| crystal | symmetry | method | result |
|---|---|---|---|
| YNiMnO4 | No. 4 | r²SCAN+U+rVV10 | net spin moment 0.3 Bohr magnetons per atom |
| TlInTe2 | I-4m2 | DFT (PBE) | ρ_calc 6.54 g cm⁻³; signed distance to the hull of all other phases (positive above) 54 meV atom⁻¹; cohesive energy 2.60 eV atom⁻¹ |
| K2PdI3Cl | No. 38 | r²SCAN+rVV10 | formation enthalpy -1.2 eV atom⁻¹ |
| La2CeAs3 | P-3m1 | DFT (r2SCAN) | mean atomic volume 29 Å³/atom |